Within SCAN, B1 sodium iodide is found to have a bulk modulus B0 of 18 GPa. In the lab, it shows a bulk modulus of 15 GPa (shock wave).

Within r²SCAN, IrNi2Se4 in Imma is found to have an electric field gradient Vzz at Ir of -9.35 ×10²¹ V/m², an asymmetry parameter η of the Ir EFG tensor of 0.14, an absolute value of eQV_zz/h at the iridium nucleus of 184 MHz and a maximum iridium nuclear quadrupole resonance (NQR) frequency of 92.6 MHz.

Hole carriers in BaNb2O11P2 in R-3c was studied in HSE06 + SOC (remark: The holes are so heavy that they may hop rather than move in bands, which the calculation assumes), where its thermoelectric power at 300 K and a carrier density of 1e+18 cm⁻³ equals 702 μV/K, its thermoelectric power at 300 K and a carrier density of 1e+19 cm⁻³ equals 504 μV/K, its thermoelectric power at 300 K and a carrier density of 1e+20 cm⁻³ equals 313 μV/K and its thermoelectric power at 300 K and a carrier density of 1e+21 cm⁻³ equals 156 μV/K.

AlLuPt in Pnma was studied in r²SCAN, where its electric field gradient Vzz at Pt equals 31.7 ×10²¹ V/m² and its asymmetry parameter η of the Pt EFG tensor equals 0.62.

Within r²SCAN+rVV10, monolayer GeSe on Ir(100) (remark: the sheet didn't stay whole) is found to have an interlayer distance of 1.708 Å.

Within r²SCAN with HSE06 band edges, vanadium replacing Bi in Bi6O20P4Sr in P-1 (site 2i at 0.33 0.13 0.51) is found to have a photoluminescence linewidth at 300 K for recombination of a valence-band hole with the defect in charge state 0 of 0.72 eV.

Ag2CuInS4 in I-4 was studied in r²SCAN, where its root mean square atomic displacement (Ag, ∥ c, 298 K) equals 0.166 Å, its square root of the mean-square displacement (MSD) of Ag along an axis normal to c at 298 K equals 0.146 Å, its root mean square atomic displacement (Cu, ∥ c, 298 K) equals 0.138 Å, its square root of the mean-square displacement (MSD) of Cu along an axis normal to c at 298 K equals 0.129 Å, its root mean square atomic displacement (In, ∥ c, 298 K) equals 0.135 Å and its square root of the mean-square displacement (MSD) of In along an axis normal to c at 298 K equals 0.129 Å.

AuCu2InS4 in I-42m was studied in r²SCAN, where its root mean square atomic displacement (Cu, ∥ c, 298 K) equals 0.138 Å, its square root of the mean-square displacement (MSD) of Cu along an axis normal to c at 298 K equals 0.123 Å, its root mean square atomic displacement (Au, ∥ c, 298 K) equals 0.122 Å, its square root of the mean-square displacement (MSD) of Au along an axis normal to c at 298 K equals 0.217 Å, its root mean square atomic displacement (In, ∥ c, 298 K) equals 0.114 Å and its square root of the mean-square displacement (MSD) of In along an axis normal to c at 298 K equals 0.122 Å.

The 197Au Mössbauer spectrum of CeAu2Cl6 in C2/c was studied in r²SCAN+rVV10, where its nuclear quadrupole splitting of Au equals -3.17 mm/s, its electric field gradient Vzz at Au equals -29.4 ×10²¹ V/m² and its asymmetry parameter η of the Au EFG tensor equals 0.34.

Within r²SCAN, a neutral Si vacancy in LaNi2Si in R-3m (Si-rich) (remark: ends as Ni on Si's site, 4.6 Å from a vacancy of Ni) is found to have a change in total magnetization of 0.0 μ_B.

Within r²SCAN with HSE06 band edges, Tb on Mg's site in beta-MgMoO4 in C2/m (site 4i at 0.2 0 0.36, in the growth that favours it most) (remark: further charges may be stable) is found to have a formation energy with the Fermi level at midgap of 0.13 eV.

CrAs2F in P-1 was studied in r²SCAN, where its N(EF) equals 0.20 per eV per atom.

Within r²SCAN, AuBa2Ga4In3 in P-4m2 is found to have an absolute value of eQV_zz/h at the gold nucleus of 90.5 MHz and a maximum gold nuclear quadrupole resonance (NQR) frequency of 45.3 MHz.

Fe2Rh3 in P-3m1 was studied in r²SCAN + SOC, where its magnetic anisotropy constant K equals -1.09 MJ/m³ and its magnetic anisotropy ΔE equals -0.23 meV per magnetic atom.

Within r²SCAN, Mn2N (dimanganese nitride) in Cmcm is found to have a mean Bader effective charge QB of Mn of 0.75 e and a mean Bader effective charge QB of N of -1.50 e.

Na2SrP4O12 in P4/nbm (at 300 K) was studied in r²SCAN, where its four-phonon scattering as a percentage of all scattering of heat-carrying phonons equals 26.

Within r²SCAN, Se8TlV5 in Cm is found to have a magnetic transition temperature (MFA) of 664 K and a θCW of 585 K.

Within r²SCAN, the 193Ir Mössbauer spectrum of In3IrLa3Sn2 in P-62m is found to have a nuclear quadrupole splitting of Ir of 1.08 mm/s, an electric field gradient Vzz at Ir of 7.00 ×10²¹ V/m² and an asymmetry parameter η of the Ir EFG tensor of 0.00.

A Mg interstitial (Mg(i)) in MgO5Te2 in Pbcn was studied in r²SCAN with HSE06 band edges (remark: further charges may be stable), where its ZPL position for hole capture by a center of charge +1 equals 1.93 eV.

α-Bi2Ti4O11(100) grown on SiO2(100) (I-42d) was studied in r²SCAN+rVV10, where its work of separation (WoS) equals 0.13 J/m², its shortest interatomic distance across the interface equals 2.66 Å and its interface dipole potential step ΔV equals 0.21 eV.

Within r²SCAN, B2Ca2O6Yb in C2/m is found to have an occupation n_4f per Yb atom of 13.8.

Within r²SCAN + SOC, Mn4Pt15Sn in P4/mmm is found to have an orbital magnetic moment of tin with spins along c of -0.003 μ_B and an orbital magnetic moment of tin with spins along [110] of 0.000 μ_B.

Within GGA-PBEsol, Heusler Co2FeGe in Fm-3m is found to have an electron-phonon coupling strength in the minority spin channel of 0.92 and an electron–phonon transport coupling constant λtr for minority-spin carriers of 0.85.

A Nb-on-In antisite (Nb(In)) in double perovskite barium indium niobate was studied in r²SCAN with HSE06 band edges (remark: further charges may be stable), where its (2+/+) level relative to the valence band maximum equals 4.11 eV, its (2+/+) level's depth below the conduction band minimum equals 1.01 eV, its (+/0) level relative to the valence band maximum equals 4.15 eV, its (+/0) level's depth below the conduction band minimum equals 0.97 eV, its (0/-) level relative to the valence band maximum equals 4.17 eV and its (0/-) level's depth below the conduction band minimum equals 0.95 eV.